Calculated properties

Formula & Symmetry & Case & Functional & Average electron effective mass [mₑ] \\
\hline
Li2 O5 Sn2 & Ccc2 & +1% [010] uniaxial strain & DFT (PBEsol) & 0.42 \\